When L12 NiPt3 is calculated with GGA-PBEsol, the calculated energy band gap is 0.00 eV. We ran PET-MAD-S 1.6 (machine-learned potential) on InAlB2N4 (space group Pm) (-1.5% uniaxial strain along [001]) and found that its average volume per atom is 9.0 A^3/atom. When Na2CdBr4 (space group Cmmm) is calculated with MACE-MPA-0 (machine-learned potential), the B_0 is 14 GPa. When WRuNi2 (space group I-4m2) is calculated with GGA-PBEsol, the lowest Γ-point phonon frequency excluding acoustic modes (imaginary reported as negative) is 150.6 cm-1, the ρ_ab (phonon-limited, 300 K) is 22.87 μΩ-cm, the 300 K lattice-scattering resistivity along c is 16.69 μΩ-cm, the electron-phonon coupling strength λ is 0.326 and the mean free path l_e of conduction electrons at 300 K is 5.734 nm.